AsO₂, P atom occupying an O lattice site (site 1 of 3) in a sheet, 1-in-16 replacement by HSEsol (remark: doubtful) -> VBM depth below vacuum 8.17 eV
IrNi6Cu (P4/mmm), Fe substituting for Ni (next to 4 Ir and 8 Ni), 1 in 24 by r2SCAN meta-GGA (remark: doubtful) -> net spin magnetization integrated over the cell 21.8 μ_B